DFT results

Within r2SCAN, a Mn-on-Ce substitution in ceria (CeO2) is found to have a Q_Bader(Mn), q = +3 of 2.15 e, a Q_Bader(Mn), q = +2 of 2.09 e, a Q_Bader(Mn), q = +1 of 2.04 e and a Q_Bader(Mn), q = -1 of 1.75 e.